With r²SCAN, we obtain for tetragonal scandium indium germanide (Sc$_5$InGe$_2$) [No. 140] a mean Bader basin volume (Sc) of 13.8 Å³, a mean Bader basin volume (In) of 41.6 Å³ and a mean Bader basin volume (Ge) of 29.7 Å³.

Calculations on BaYCuFeO5 [P4mm] with r2SCAN+U yield a mean Bader basin volume (Ba) of 22.2 Å³, a mean Bader basin volume (Y) of 11.9 Å³, a mean Bader basin volume (Cu) of 9.9 Å³, a mean Bader basin volume (Fe) of 8.5 Å³ and a mean Bader basin volume (O) of 12.7 Å³.

With r²SCAN, we obtain for monoclinic barium strontium yttrium oxide (Ba$_2$SrYO$_4$) [No. 10] a mean Bader basin volume (Ba) of 24.8 Å³, a mean Bader basin volume (Sr) of 16.6 Å³, a mean Bader basin volume (Y) of 13.4 Å³ and a mean Bader basin volume (O) of 15.7 Å³.

With r²SCAN, we obtain for cubic RuIrGaAl intermetallic [No. 216] a mean Bader basin volume (Ru) of 17.8 Å³, a mean Bader basin volume (Ir) of 21.3 Å³, a mean Bader basin volume (Ga) of 10.1 Å³ and a mean Bader basin volume (Al) of 4.5 Å³.

With r²SCAN, we obtain for orthorhombic Hf$_4$Fe$_3$Ni intermetallic [No. 47] a mean Bader basin volume (Hf) of 14.0 Å³, a mean Bader basin volume (Fe) of 17.2 Å³ and a mean Bader basin volume (Ni) of 17.4 Å³.

Calculations on hexagonal Y$_3$NiAl$_3$Sn$_2$ intermetallic [No. 189] with r²SCAN yield a mean Bader basin volume (Y) of 16.5 Å³, a mean Bader basin volume (Ni) of 23.1 Å³, a mean Bader basin volume (Al) of 16.8 Å³ and a mean Bader basin volume (Sn) of 35.1 Å³.

With r²SCAN, we obtain for cubic indium iridium tantalum oxide (In$_7$IrTaO$_8$) [No. 216] a mean Bader basin volume (In) of 18.1 Å³, a mean Bader basin volume (Ir) of 26.8 Å³, a mean Bader basin volume (Ta) of 11.2 Å³ and a mean Bader basin volume (O) of 14.1 Å³.

Calculations on monoclinic ScSbO$_3$ [No. 15] with r²SCAN yield a mean Bader basin volume (Sc) of 8.7 Å³, a mean Bader basin volume (Sb) of 19.0 Å³ and a mean Bader basin volume (O) of 14.0 Å³.

Calculations on BaMo6Te3S3 [P-6] with r2SCAN+rVV10 yield a mean Bader basin volume (Ba) of 27.1 Å³, a mean Bader basin volume (Mo) of 14.7 Å³, a mean Bader basin volume (Te) of 39.8 Å³ and a mean Bader basin volume (S) of 25.9 Å³.

Calculations on triclinic rubidium indium iodide (RbInI$_3$) [No. 2] with r2SCAN+rVV10 yield a mean Bader basin volume (Rb) of 30.5 Å³, a mean Bader basin volume (In) of 26.1 Å³ and a mean Bader basin volume (I) of 54.9 Å³.

With r²SCAN, we obtain for orthorhombic Sr$_3$Ag$_2$In$_3$ intermetallic [No. 63] a mean Bader basin volume (Sr) of 22.1 Å³, a mean Bader basin volume (Ag) of 30.5 Å³ and a mean Bader basin volume (In) of 36.5 Å³.

Calculations on triclinic lithium manganese fluoride (Li$_2$Mn$_3$F$_8$) [No. 2] with r2SCAN+U yield a mean Bader basin volume (Li) of 3.0 Å³, a mean Bader basin volume (Mn) of 10.1 Å³ and a mean Bader basin volume (F) of 14.4 Å³.

Calculations on tetragonal strontium silver tin germanide (SrAg$_2$SnGe) [No. 107] with r²SCAN yield a mean Bader basin volume (Sr) of 20.1 Å³, a mean Bader basin volume (Ag) of 22.7 Å³, a mean Bader basin volume (Sn) of 28.4 Å³ and a mean Bader basin volume (Ge) of 23.9 Å³.

With r²SCAN, we obtain for orthorhombic yttrium copper silicide (Y$_3$Cu$_4$Si$_4$) [No. 71] a mean Bader basin volume (Y) of 14.7 Å³, a mean Bader basin volume (Cu) of 14.6 Å³ and a mean Bader basin volume (Si) of 20.4 Å³.

With r²SCAN, we obtain for orthorhombic titanium cobalt carbide (Ti$_3$CoC) [No. 63] a mean Bader basin volume (Ti) of 10.5 Å³, a mean Bader basin volume (Co) of 20.6 Å³ and a mean Bader basin volume (C) of 13.3 Å³.

With r²SCAN, we obtain for TaFeB4 [P6/mmm] a mean Bader basin volume (Ta) of 11.2 Å³, a mean Bader basin volume (Fe) of 8.8 Å³ and a mean Bader basin volume (B) of 7.8 Å³.

Calculations on monoclinic copper niobium telluride (CuNb$_2$Te$_4$) [No. 12] with r²SCAN yield a mean Bader basin volume (Cu) of 13.9 Å³, a mean Bader basin volume (Nb) of 16.0 Å³ and a mean Bader basin volume (Te) of 30.4 Å³.

Calculations on orthorhombic Sc$_5$HfRu$_6$ intermetallic [No. 71] with r²SCAN yield a mean Bader basin volume (Sc) of 10.0 Å³, a mean Bader basin volume (Hf) of 13.2 Å³ and a mean Bader basin volume (Ru) of 22.2 Å³.

Calculations on Mg6CuAg5 [Cmmm] with r²SCAN yield a mean Bader basin volume (Mg) of 6.2 Å³, a mean Bader basin volume (Cu) of 26.1 Å³ and a mean Bader basin volume (Ag) of 29.5 Å³.

With r²SCAN, we obtain for trigonal calcium tin tungsten oxide (CaSnWO$_6$) [No. 163] a mean Bader basin volume (Ca) of 12.6 Å³, a mean Bader basin volume (Sn) of 9.9 Å³, a mean Bader basin volume (W) of 8.6 Å³ and a mean Bader basin volume (O) of 14.8 Å³.

With r2SCAN+rVV10, we obtain for Ag4IBrCl2 [I-4] a mean Bader basin volume (Ag) of 24.4 Å³, a mean Bader basin volume (I) of 42.7 Å³, a mean Bader basin volume (Br) of 34.2 Å³ and a mean Bader basin volume (Cl) of 28.2 Å³.

With r2SCAN+U+rVV10, we obtain for monoclinic Fe(AsF$_3$)$_2$(AsF$_6$)$_2$ [No. 14] a mean Bader basin volume (Fe) of 9.4 Å³, a mean Bader basin volume (As) of 11.2 Å³ and a mean Bader basin volume (F) of 14.4 Å³.

Calculations on monoclinic BaScBi$_2$ intermetallic [No. 12] with r2SCAN+rVV10 yield a mean Bader basin volume (Ba) of 29.6 Å³, a mean Bader basin volume (Sc) of 14.4 Å³ and a mean Bader basin volume (Bi) of 49.4 Å³.

With r2SCAN+rVV10, we obtain for rhombohedral rubidium bismuth indium bromide (RbBiIn$_2$Br$_6$) [No. 146] a mean Bader basin volume (Rb) of 28.8 Å³, a mean Bader basin volume (Bi) of 22.6 Å³, a mean Bader basin volume (In) of 35.2 Å³ and a mean Bader basin volume (Br) of 40.6 Å³.